Calculated properties

Compound  Case  Method  Remark  Result
slab model of the orthorhombic Pca21 ZrO2 (010) surface (free-standing, 6 cation layers)  bulk P along [001], 1 surface oxygen per face per 27 Å² cell replaced, each by 2 chlorine atoms  r2SCAN+rVV10  not checked against measurements  fraction of the bulk polar displacement present at the slab centre, along the bulk polar direction 107 %; magnitude of the in-plane cation–anion polar displacement at the film center 0.308 Å; magnitude of the cation off-centring relative to the anions, perpendicular to the surface, at the centre of the film 0.000 Å
a free-standing (011) film of 8 cation layers cut from polar orthorhombic (Pca21) Hf0.5Zr0.5O2  polar axis c, Hf and Zr in alternate planes, with 1 HCl taken up on each face per 37 Å² cell  r2SCAN+rVV10  not checked against measurements; it may have no barrier to the lower form; only metastable  fraction of the bulk polar displacement present at the slab centre, along the bulk polar direction 60 %; magnitude of the in-plane cation–anion polar displacement at the film center 0.182 Å; cation off-centring towards the positive face, measured relative to the anions at the film centre 0.064 Å